DFT results

According to HSE06 hybrid DFT, substitutional Sn on the Si site (Sn_Si) (site 2 of 2) in silicon dioxide (SiO2) [Ibam, no. 72] (on 1 of 12 sublattice sites) has a lattice constant a of 5.111 Å, a lattice constant b of 10.99 Å, a lattice constant c of 9.065 Å, a mean distance from the doped site to its 4 nearest neighbours of 1.907 Å and a change in volume per atom of 3.932 %.

At the GGA-PBEsol level, substitutional Ag on the Ir site (Ag_Ir) (4-fold site) in Mg2TiIr5B2 [P4/mbm, no. 127] (on 1 of 20 sublattice sites) shows a density of states within about 0.4 eV of the Fermi level of 0.214 states/eV per atom.

According to GGA-PBEsol, a film, in (101) orientation, of Sr3Ca4 (~9 Å thick ({710} of the parent cubic lattice), outermost Ca replaced by Ba) has a work function of 2.46 eV.

According to DFT-LDA, substitutional W on the Zn site (W_Zn) (site 1 of 3) in tetragonal zinc phosphide (on 1 of 24 sublattice sites) (remark: doubtful: it includes the strain energy of another functional's geometry) has a substitution energy of 1.93 eV.

According to r2SCAN meta-GGA, substitutional Se on the P site (Se_P) (site 2 of 5) in In4Ga2P5As [Cm, no. 8] (on 1 of 15 sublattice sites) (remark: doubtful) has a substitution energy of 0.48 eV.

According to revPBE0, substitutional Ti on the In site (Ti_In) in indium(III) phosphide (InP) (on 1 of 16 sublattice sites) (remark: doubtful: the run may have ended in a false, metastable or unconverged electronic or spin state) has a calculated widest gap near the Fermi level of 1.156 eV and a calculated gap between filled and empty levels of 0.000 eV. Experiment gives undoped InP (zincblende, F-43m) a band gap of 1.41 eV (0 K).

At the r2SCAN meta-GGA level, the (10-10) surface of titanium orthosilicate (TiSiO4) [P63mc, no. 186] (4.8 Å slab) shows an ionization potential of 6.45 eV.

At the r2SCAN+rVV10 level, the (100) surface of silver zinc phosphate (AgZnPO4) [I-4, no. 82] (10.2 Å slab) shows an electron affinity of 4.69 eV.